First-principles data

1. rhombohedral LaAlO3 (space group R-3c), Mg on La's site, in the growth that favours it most: r²SCAN with HSE06 band edges E_form (E_F at midgap) 1.26 eV
2. cubic magnesium stannide, native Mg interstitial (Mgᵢ), at the chemical potential limit most favorable to the defect: r²SCAN with HSE06 band edges (remark: further charges may be stable) E_form (E_F at midgap) 0.93 eV
3. CdLi₂S₄Sn (space group Pmn2₁, orthorhombic), vacancy on the S sublattice (VS), lattice site 2a (0 0.68 0.63), growth environment most favourable for its incorporation: r²SCAN with HSE06 band edges (remark: further charges may be stable) E_form (E_F at midgap) 1.08 eV
4. wurtz-kesterite Ag₂S₄SiZn, F-on-S substitution (FS), lattice site 2a (0.82 0.34 0.72), growth environment most favourable for its incorporation: r²SCAN with HSE06 band edges E_form (E_F at midgap) 1.24 eV
5. BaS2 (space group C2/c), S vacancy, in the growth that favours it most: r²SCAN+rVV10 with HSE06 band edges E_form (E_F at midgap) 0.94 eV
6. Y3InO6 (space group R-3), In vacancy, site 3b at 0 0 0.5, in the growth that favours it most: r²SCAN with HSE06 band edges E_form (E_F at midgap) 3.26 eV
7. Ag₁₀O₁₃Si₄ (space group P1̄, triclinic), vacancy on the Ag sublattice (VAg), 2i, frac. coords. 0.21 0.17 0.56, atomic μ fixed by the host's decomposition phases: r²SCAN with HSE06 band edges (remark: further charges may be stable) E_form (E_F at midgap) 0.63 eV
8. BaBr₆Th (space group Pmma, orthorhombic), native Ba interstitial (Baᵢ), at the chemical potential limit most favorable to the defect: r²SCAN+rVV10 with HSE06 band edges (remark: further charges may be stable) E_form (E_F at midgap) 0.27 eV
9. zircon-type erbium orthophosphate, C-on-O substitution (CO), at the chemical potential limit most favorable to the defect: r²SCAN with HSE06 band edges (remark: further charges may be stable) E_form (E_F at midgap) 4.41 eV
10. F₂OPt (space group Pca2₁, orthorhombic), N-on-O substitution (NO), host decomposition products as atomic reservoirs: r²SCAN+rVV10 with HSE06 band edges E_form (E_F at midgap) 2.06 eV
11. potassium germyl (space group P2₁/m, monoclinic), Li-on-Ge substitution (LiGe), host decomposition products as atomic reservoirs: r²SCAN with HSE06 band edges E_form (E_F at midgap) 1.13 eV
12. O₈SnTi₃ (space group Immm, orthorhombic), vacancy on the Ti sublattice (VTi), lattice site 2a (0 0 0), growth environment most favourable for its incorporation: r²SCAN with HSE06 band edges (remark: further charges may be stable; By its imaginary polar vibration the perfect crystal would distort at 0 K, and these numbers are for the undistorted form) E_form (E_F at midgap) 3.69 eV
13. 10H-silicon carbide (space group P3m1, trigonal), Al-on-Si substitution (AlSi), Wyckoff 1b, x = 1/3, y = 2/3, z = 0.1, at the chemical potential limit most favourable to the defect: r²SCAN with HSE06 band edges (remark: further charges may be stable) E_form (E_F at midgap) 0.69 eV
14. ordered Mg₀.₂₅Zn₀.₇₅O (space group Pmn2₁, orthorhombic), Cl-on-O substitution (ClO), lattice site 2a (0 0.17 0.62), growth environment most favourable for its incorporation: r²SCAN with HSE06 band edges E_form (E_F at midgap) -0.18 eV
15. Ag₂BeS₄Si (space group I4̄, tetragonal), N-on-S substitution (NS), at the chemical potential limit most favorable to the defect: r²SCAN with HSE06 band edges (remark: further charges may be stable) E_form (E_F at midgap) 1.67 eV
16. CdClS₂Sb (space group Pnma, orthorhombic), antisite Sb on the Cd sublattice (SbCd), at the chemical potential limit most favorable to the defect: r²SCAN with HSE06 band edges (remark: further charges may be stable) E_form (E_F at midgap) 0.19 eV
17. CdCu₂GeSe₃Te (space group Cm, monoclinic), Mg-on-Cu substitution (MgCu), at the chemical potential limit most favorable to the defect: r²SCAN+rVV10 with HSE06 band edges (remark: further charges may be stable) E_form (E_F at midgap) 0.62 eV
18. ordered ZnSe₀.₇₅S₀.₂₅ (space group P4̄3m, cubic), antisite S on the Se sublattice (SSe), at the chemical potential limit most favorable to the defect: r²SCAN with HSE06 band edges E_form (E_F at midgap) 0.07 eV
19. HgZn2Se3 (space group Cc), V on Zn's site, site 4a at 0.0 0.42 0.0, in the growth that favours it most: r²SCAN+rVV10 with HSE06 band edges (remark: further charges may be stable) E_form (E_F at midgap) 0.77 eV
20. I₃NaO₈ (space group P4̄, tetragonal), native Na interstitial (Naᵢ), host decomposition products as atomic reservoirs: r²SCAN with HSE06 band edges (remark: further charges may be stable) E_form (E_F at midgap) 1.36 eV
21. ordered ZnSe₀.₅S₀.₅ (space group P3m1, trigonal), antisite Se on the Zn sublattice (SeZn), Wyckoff 1b, x = 1/3, y = 2/3, z = 0.48, at the chemical potential limit most favourable to the defect: r²SCAN with HSE06 band edges (remark: further charges may be stable) E_form (E_F at midgap) 2.12 eV
22. 1:2 ordered perovskite barium magnesium tantalate, vacancy on the Ba sublattice (VBa), 2d (1/3, 2/3, z) with z = 0.34, growth limit where the defect's ΔH_f is lowest: r²SCAN with HSE06 band edges (remark: further charges may be stable) E_form (E_F at midgap) 0.39 eV
23. AgGeInTe₄ (space group I4̄, tetragonal), Cr-on-In substitution (CrIn), at the chemical potential limit most favorable to the defect: r²SCAN+rVV10 with HSE06 band edges E_form (E_F at midgap) 1.20 eV
24. zinc telluride (space group P6₃mc, hexagonal), native Te interstitial (Teᵢ), at the chemical potential limit most favorable to the defect: r²SCAN+rVV10 with HSE06 band edges E_form (E_F at midgap) 2.51 eV